First-principles data

Mg2Pt2ZnSi (space group Ibam) was studied in r²SCAN, where its unscreened plasma energy of free electrons equals 4.99 eV, its least unscreened plasma energy over polarisations equals 4.02 eV, its lowest plasmon equals 3.25 eV, its width of clear window above plasmon equals 0.00 eV, its plasmonic quality −ε1/ε2 at 633 nm equals 0.57 and its sunlight absorbed by an opaque piece equals 31 %.
MgCu2 (space group P6_3/mmc) was studied in r²SCAN, where its mean Bader charge (Mg) equals 1.56 e and its mean Bader charge (Cu) equals -0.78 e.